Calculated properties

monoclinic gallia, N–vacancy complex (N_O–V_O), charge 0, spin 1/2, on the O site with 3 Ga at a mean 1.91 Å and the O site with 4 Ga at a mean 2.01 Å, about Cs symmetry, nucleus: Ga with 3 O at 1.85 to 1.88 Å, with the most spin by DD-PBE0 on HSE06 geometries (remark: this charge is never the stable one) -> ⁶⁹Ga nuclear quadrupole coupling eQV_zz/h 16.1 MHz, local spin population from Voronoi analysis 0.494 electrons
gallium(III) nitride, Cu at the Ga position (Cu_Ga), charge 0, spin 1, about Cs symmetry, nucleus: Ga with 4 N at 1.91 to 1.95 Å, 3.22 Å from the atom with the most spin, mean of 2 alike by DD-PBE0 on HSE06 geometries -> ⁶⁹Ga nuclear quadrupole coupling eQV_zz/h -6.50 MHz, local spin population from Voronoi analysis -0.001 electrons